Computed values

H4MgRb2 (space group Pnma) | DFT (r2SCAN) | net magnetic moment μ: 0.00 μ_B/atom
BaCuFSe (space group P4/nmm) | DFT (r2SCAN) | cell volume per atom: 20.4 Å^3/atom